Within r²SCAN, V2RuIr (P21/m) is found to have a mean atoms-in-molecules (AIM) charge on V of 1.14 e, a mean atoms-in-molecules (AIM) charge on Ru of -0.87 e and a mean atoms-in-molecules (AIM) charge on Ir of -1.40 e. Within r²SCAN, CaAgSn2 (Cmcm) is found to have a λ at the reflectance dip of 550 nm and a reflectance at the dip of 47 %.